formula	case	functional	remark	result
hydroxylated (101) face of α-cristobalite SiO2 with 4.9 OH nm⁻² present as single silanols	band of the antisymmetric Si-O stretch of O bonded to two Si (one mode per cell) at the reacting site before the step O-SiMe3* + SiH2Cl2 → O-SiH2Cl* + SiMe3Cl (earlier: SiMe3(NMe2) binds at O-H and loses NMe2 as HNMe2), cell covering 1.6 square nanometres	r2SCAN+rVV10	not checked against measurements	surface-normal component of the infrared intensity per cell 310 km/mol
hydroxylated monoclinic ZrO2(-111), with 4.5 bridging OH per nm²	surface Zr atom (bonded to 6 O, and to F of the adsorbate; 1.6 Å below the adsorbate-free surface's top heavy atom) beside intact adsorbed CHF3, coverage 0.75 per nm²	PBEsol ΔSCF on r2SCAN+rVV10 geometries	its lab check passed, but had no case like this; its calibration, in a metal, may not carry over; less sure for a transition metal in a compound	EB(Zr 3d5/2) (adsorbate-free surface E_vac = 0, calibrated to one experimental line) 185.63 eV
amorphous In-Ga-Zn oxide (In:Ga:Zn = 3:2:1)	Ga atom (bonded to 4 O; 3.66 Å from the defect) at interstitial H (charge +1; as a hydroxyl; nearest metals Zn at 2.4 Å, Ga at 2.5 Å, Zn at 2.5 Å, In at 2.9 Å and In at 3.1 Å)	r²SCAN	not checked against measurements; a learned potential made the glass; without the cell's charged background, about 0.2 eV higher per unit of positive charge; with the core hole its sign may differ	Ga 1s binding energy shift in the initial-state approximation, relative to the Ga mean in the pristine film -0.10 eV; initial-state Ga 1s core-level binding energy shift relative to the same atom in the defect-free structure -0.07 eV
Ru(EtCp)2 adsorbed on bare Mo (110)	molecularly adsorbed at 0.89 per nm²	r2SCAN+rVV10	this method missed its lab check; partly dissociated, with a bond stretched by over 18%	Ead (negative values indicate attraction to the surface) -3.94 eV
Ti-doped tetragonal Hf0.5Zr0.5O2 (P42/nmc) with 12.5% of the cation sites substituted	-2% biaxial strain relative to the polar phase's (111) plane, lowest-energy orientation for this phase, one Hf14Zr14Ti4O64 SQS cell	r2SCAN+rVV10	the tetragonal cell is distorted, and is tetragonal only on average	mean Bader net atomic charge on titanium 2.35 e; mean Bader net atomic charge on hafnium 2.73 e; mean Bader net atomic charge on zirconium 2.69 e; mean Bader net atomic charge on oxygen -1.33 e
monolayer of NbOI2-type NbOClBr (Cl and Br on alternate bridges, with the metals paired across Cl)	relaxed from a polar initial structure	r2SCAN+rVV10	this method missed its lab check	polar metal displacement dM along the metal–oxygen chain 0.115 Å
reactant complex of the gas-phase reaction Hf(MeCp)2(CH3)2 + SiF(OH)(OSiH3)2 → Hf(OSiF(OSiH3)2)(MeCp)2(CH3) + CH4	singlet; second reactant: a molecular model of a silanol beside a fluoride; surface modeled: silica	PW6B95-D3(BJ)//ωB97X-D3(BJ)	not checked against measurements	ΔH_298 with respect to the isolated reactants -34.7 kJ/mol
GaN	Ca at the Ga position paired with P at the N position (CaGa–PN), 0 charge state, C_3v configuration	PBEsol at r2SCAN's lattice	-	mean separation of the defect's phosphorus atom from 3 neighbouring gallium atoms 2.209 Å